DFT results

Crystal & Space group & System & Method & Lattice constant a [Å] & Lattice constant b [Å] & Lattice constant c [Å] & Change in volume per atom [%] \\
\hline
Ti$_2$CoCu$_3$Al$_2$ & Pm, No. 6 & substitutional Hg impurity at the Al site (5-fold site), substituted fraction x = 1/8 & r²SCAN & 5.674 & 3.276 & 5.840 & 1.446 \\